crystal & symmetry & functional & result \\
\hline
Ag2CdSiTe4 & I-42m & SevenNet-l3i5 (machine-learned potential) & C$_{44}$ 14.51 GPa; Poisson's ratio (Voigt–Reuss–Hill average) 0.354; longitudinal acoustic velocity (polycrystalline average) 3.019 km/s; polycrystalline transverse sound velocity 1.437 km/s; Debye temperature derived from elastic moduli 150.8 K \\
ordered In$_{0.5}$Al$_{0.5}$P$_{0.25}$Sb$_{0.75}$ & P3m1, no. 156 & GGA-PBEsol & C$_{44}$ 20.48 GPa; Poisson's ratio (Voigt–Reuss–Hill average) 0.292; theoretical Vickers hardness (H$_{v}$, empirical model) 3.816 GPa; longitudinal acoustic velocity (polycrystalline average) 4.239 km/s; polycrystalline transverse sound velocity 2.295 km/s; Debye temperature derived from elastic moduli 247.0 K \\
Mg2CdP2 & P3m1 & PET-OMat-S (machine-learned potential) & C$_{44}$ 23.84 GPa; Poisson's ratio (Voigt–Reuss–Hill average) 0.346; longitudinal acoustic velocity (polycrystalline average) 5.002 km/s; polycrystalline transverse sound velocity 2.425 km/s; Debye temperature derived from elastic moduli 297.9 K \\
MgZn$_{5}$S$_{2}$Te$_{4}$ & P3m1, no. 156 & MACE-MPA-0 (machine-learned potential) & C$_{44}$ 14.95 GPa; Poisson's ratio (Voigt–Reuss–Hill average) 0.319; longitudinal acoustic velocity (polycrystalline average) 3.823 km/s; polycrystalline transverse sound velocity 1.973 km/s; Debye temperature derived from elastic moduli 218.1 K \\